Calculated properties

Formula, Symmetry, Theory, Result
La7FeBr12, "R-3, rhombohedral", r2SCAN+rVV10, electron DOS mass m_de 4.0 m0; electron effective density of states (Nc) at 300 K 2e+20 per cm³; energy distance to the next-lowest conduction band with the same spin orientation 0.03 eV; hole eff. mass 6.8 m0; density-of-states mass m_d* for holes 7.4 m0; valence-band effective DOS at 300 K 5e+20 per cm³
Np2O5 (dineptunium pentoxide), "C2/c, monoclinic", DFT-r2SCAN, electron DOS mass m_de 7.2 m0; electron effective density of states (Nc) at 300 K 4.8e+20 per cm³; energy distance to the next-lowest conduction band with the same spin orientation 0.00 eV; hole eff. mass 8.7 m0; density-of-states mass m_d* for holes 6.2 m0; valence-band effective DOS at 300 K 3.8e+20 per cm³
In(NH3)2F3, C2/m, r2SCAN+rVV10, electron DOS mass m_de 0.49 m0; electron effective density of states (Nc) at 300 K 8.6e+18 per cm³; energy difference between the first and second conduction bands 3.52 eV; hole eff. mass 2.1 m0; density-of-states mass m_d* for holes 5.7 m0; valence-band effective DOS at 300 K 3.4e+20 per cm³
RbLu(SeO4)2, C2/m, DFT-r2SCAN, electron DOS mass m_de 0.60 m0; electron effective density of states (Nc) at 300 K 1.2e+19 per cm³; energy difference between the first and second conduction bands 1.23 eV; hole eff. mass 6.8 m0; density-of-states mass m_d* for holes 13 m0; valence-band effective DOS at 300 K 1.1e+21 per cm³
LaAs3O9, "Cmcm, orthorhombic", DFT-r2SCAN, electron DOS mass m_de 0.41 m0; electron effective density of states (Nc) at 300 K 6.6e+18 per cm³; energy difference between the first and second conduction bands 1.09 eV; hole eff. mass 1.9 m0; density-of-states mass m_d* for holes 2.6 m0; valence-band effective DOS at 300 K 1e+20 per cm³
Cs2NbSeBr5, I4mm, r2SCAN+rVV10, electron DOS mass m_de 2.4 m0; electron effective density of states (Nc) at 300 K 9.6e+19 per cm³; energy difference between the first and second conduction bands 0.60 eV; hole eff. mass 1.6 m0; density-of-states mass m_d* for holes 4.4 m0; valence-band effective DOS at 300 K 2.3e+20 per cm³
MnCr2Se4, "Fd-3m, cubic", DFT-r2SCAN, electron DOS mass m_de 1.1 m0; electron effective density of states (Nc) at 300 K 2.9e+19 per cm³; energy distance to the next-lowest conduction band with the same spin orientation 0.00 eV; separation between the spin-up and spin-down conduction band minima 0.52 eV; hole eff. mass 1.6 m0; density-of-states mass m_d* for holes 2.1 m0
Fr3YbF6, "R-3m, rhombohedral", DFT-r2SCAN, electron DOS mass m_de 21 m0; electron effective density of states (Nc) at 300 K 2.5e+21 per cm³; energy distance to the next-lowest conduction band with the same spin orientation 2.86 eV; separation between the spin-up and spin-down conduction band minima 2.88 eV; density-of-states mass m_d* for holes 34 m0; valence-band effective DOS at 300 K 4.9e+21 per cm³
GeTa3(PO4)6, "R3, rhombohedral", DFT-r2SCAN, electron DOS mass m_de 5.6 m0; electron effective density of states (Nc) at 300 K 3.3e+20 per cm³; energy distance to the next-lowest conduction band with the same spin orientation 0.04 eV; separation between the spin-up and spin-down conduction band minima 0.14 eV; hole eff. mass 10 m0; density-of-states mass m_d* for holes 8.2 m0
Na4ZnNp3N8, "R-3m, rhombohedral", DFT-r2SCAN, electron DOS mass m_de 3.9 m0; electron effective density of states (Nc) at 300 K 1.9e+20 per cm³; energy distance to the next-lowest conduction band with the same spin orientation 0.04 eV; separation between the spin-up and spin-down conduction band minima 0.16 eV; hole eff. mass 7.0 m0; density-of-states mass m_d* for holes 4.1 m0
Cs2ThS3, "C2/m, monoclinic", r2SCAN+rVV10, electron DOS mass m_de 2.1 m0; electron effective density of states (Nc) at 300 K 7.9e+19 per cm³; energy difference between the first and second conduction bands 0.18 eV; hole eff. mass 1.6 m0; density-of-states mass m_d* for holes 1.7 m0; valence-band effective DOS at 300 K 5.8e+19 per cm³
ordered Ga0.5Al0.5Te, "P-6m2, hexagonal", r2SCAN+rVV10, electron DOS mass m_de 1.0 m0; electron effective density of states (Nc) at 300 K 2.6e+19 per cm³; energy difference between the first and second conduction bands 0.25 eV; hole eff. mass 0.35 m0; density-of-states mass m_d* for holes 0.56 m0; valence-band effective DOS at 300 K 1.1e+19 per cm³
W2MoTe4Se2, P3m1, r2SCAN+rVV10, electron DOS mass m_de 1.1 m0; electron effective density of states (Nc) at 300 K 3e+19 per cm³; energy difference between the first and second conduction bands 0.70 eV; hole eff. mass 0.84 m0; density-of-states mass m_d* for holes 1.5 m0; valence-band effective DOS at 300 K 4.8e+19 per cm³
K2WO3S, "C2/m, monoclinic", DFT-r2SCAN, electron DOS mass m_de 3.3 m0; electron effective density of states (Nc) at 300 K 1.5e+20 per cm³; energy difference between the first and second conduction bands 0.05 eV; hole eff. mass 4.1 m0; density-of-states mass m_d* for holes 6.2 m0; valence-band effective DOS at 300 K 3.9e+20 per cm³
V5W3O20, "P1, triclinic", r2SCAN+U, electron DOS mass m_de 6.3 m0; electron effective density of states (Nc) at 300 K 4e+20 per cm³; energy distance to the next-lowest conduction band with the same spin orientation 0.64 eV; separation between the spin-up and spin-down conduction band minima 0.05 eV; hole eff. mass 4.3 m0; density-of-states mass m_d* for holes 2.5 m0
norsethite barium magnesium carbonate, "R-3m, rhombohedral", DFT-r2SCAN, electron DOS mass m_de 0.94 m0; electron effective density of states (Nc) at 300 K 2.3e+19 per cm³; energy difference between the first and second conduction bands 0.07 eV; hole eff. mass 1.9 m0; density-of-states mass m_d* for holes 2.4 m0; valence-band effective DOS at 300 K 9.2e+19 per cm³